First-principles data

crystal, symmetry, experiment, theory, result
KOsOF4, C2/m, -, r²SCAN, "pressure derivative of the band gap -37.2 meV/GPa; calculated derivative of the band gap with respect to ln V 0.88 eV; calculated derivative of the smallest direct gap with respect to ln V 0.44 eV; relative change in magnetic moment per unit volumetric strain, (dM/M)/(dV/V) 0.08; inverse volume compressibility 23.7 GPa"
Y2Be2GeO7, P-421m, -, r²SCAN, pressure derivative of the band gap 29.9 meV/GPa; calculated derivative of the band gap with respect to ln V -4.95 eV; calculated derivative of the smallest direct gap with respect to ln V -4.95 eV; inverse volume compressibility 165 GPa
SrBiCuS3, Pnma, -, r²SCAN, pressure derivative of the band gap -23.2 meV/GPa; calculated derivative of the band gap with respect to ln V 1.18 eV; calculated derivative of the smallest direct gap with respect to ln V 1.18 eV; inverse volume compressibility 50.8 GPa
ZnCrTeO6, P-31c, -, r²SCAN, "pressure derivative of the band gap -14.9 meV/GPa; calculated derivative of the band gap with respect to ln V 2.04 eV; calculated derivative of the smallest direct gap with respect to ln V 2.02 eV; relative change in magnetic moment per unit volumetric strain, (dM/M)/(dV/V) 0.19; inverse volume compressibility 137 GPa"
Ag2MgO4, I41/a, -, r²SCAN, pressure derivative of the band gap 5.5 meV/GPa; calculated derivative of the band gap with respect to ln V -0.61 eV; calculated derivative of the smallest direct gap with respect to ln V -0.61 eV; inverse volume compressibility 112 GPa
KRuO4, I41/a, -, r²SCAN, "pressure derivative of the band gap -12.8 meV/GPa; calculated derivative of the band gap with respect to ln V 0.33 eV; calculated derivative of the smallest direct gap with respect to ln V 0.13 eV; relative change in magnetic moment per unit volumetric strain, (dM/M)/(dV/V) 0.10; inverse volume compressibility 25.6 GPa"
zincblende GaP, -, "pressure slope of the gap = -11.1 meV/GPa (zincblende, 300 K), bulk modulus = 88 GPa (293 K)", r²SCAN, pressure derivative of the band gap -18.9 meV/GPa; calculated derivative of the band gap with respect to ln V 1.66 eV; calculated derivative of the smallest direct gap with respect to ln V -8.85 eV; inverse volume compressibility 87.8 GPa
Rb2CoI4, P21/m, -, r2SCAN+U+rVV10, "pressure derivative of the band gap -160 meV/GPa; calculated derivative of the band gap with respect to ln V 1.81 eV; calculated derivative of the smallest direct gap with respect to ln V 1.77 eV; relative change in magnetic moment per unit volumetric strain, (dM/M)/(dV/V) 0.04; inverse volume compressibility 11.3 GPa"
C12H10Cl2N2S2, Cc, -, r2SCAN+rVV10, pressure derivative of the band gap -29.5 meV/GPa; calculated derivative of the band gap with respect to ln V 0.37 eV; calculated derivative of the smallest direct gap with respect to ln V 0.19 eV; inverse volume compressibility 12.5 GPa
KAuBr2Cl2, C2/c, -, r2SCAN+rVV10, pressure derivative of the band gap -71.6 meV/GPa; calculated derivative of the band gap with respect to ln V 1.20 eV; calculated derivative of the smallest direct gap with respect to ln V 0.72 eV; inverse volume compressibility 16.8 GPa
Mg2ZnS3, Cc, -, r²SCAN, pressure derivative of the band gap 76.2 meV/GPa; calculated derivative of the band gap with respect to ln V -4.99 eV; calculated derivative of the smallest direct gap with respect to ln V -4.99 eV; inverse volume compressibility 65.4 GPa
Ca2LaAgF8, I4/mmm, -, r²SCAN, pressure derivative of the band gap 7.9 meV/GPa; calculated derivative of the band gap with respect to ln V -0.65 eV; calculated derivative of the smallest direct gap with respect to ln V -1.01 eV; inverse volume compressibility 82.1 GPa
Cu2BeSnS4, I-42m, -, r²SCAN, pressure derivative of the band gap 28.0 meV/GPa; calculated derivative of the band gap with respect to ln V -2.31 eV; calculated derivative of the smallest direct gap with respect to ln V -2.31 eV; inverse volume compressibility 82.5 GPa
ZrMo2O8, C2/m, bulk modulus = 19.1 GPa (δ), r2SCAN+rVV10, pressure derivative of the band gap -33.3 meV/GPa; calculated derivative of the band gap with respect to ln V 0.69 eV; calculated derivative of the smallest direct gap with respect to ln V 0.36 eV; inverse volume compressibility 20.7 GPa
CrTiF6, P-1, -, r2SCAN+U, "pressure derivative of the band gap 22.7 meV/GPa; calculated derivative of the band gap with respect to ln V -0.60 eV; calculated derivative of the smallest direct gap with respect to ln V -0.66 eV; relative change in magnetic moment per unit volumetric strain, (dM/M)/(dV/V) 0.00; inverse volume compressibility 26.5 GPa"
LiCuVO4, Imma, -, r²SCAN, "pressure derivative of the band gap -63.3 meV/GPa; calculated derivative of the band gap with respect to ln V 5.79 eV; calculated derivative of the smallest direct gap with respect to ln V 5.04 eV; relative change in magnetic moment per unit volumetric strain, (dM/M)/(dV/V) 0.05; inverse volume compressibility 91.5 GPa"